DFT-LDA predicts that the point defect In_{Au} in YNiAu (P2₁/c, monoclinic) (1 in 8) (remark: doubtful: it includes the strain energy of another functional's geometry) has a substitution energy of 0.44 eV.
DFT (PBEsol) gives In substituting for Au (5-fold site) in La2PdAu3Ge4 (P4mm) (1 in 12) a substitution energy of 0.98 eV.
PET-OMat-S (machine-learned potential) predicts that Co substituting for Ni in Ru2PtNiAl4 (P4/mmm) (1 in 4) has a substitution energy of 0.33 eV.
optB88-vdW predicts that the point defect Sb_{Se} (site 2 of 3) in TaWSSe₃ (P3̄m1, trigonal) (1 in 18) (remark: doubtful: it includes the strain energy of another functional's geometry) has a substitution energy of 2.15 eV.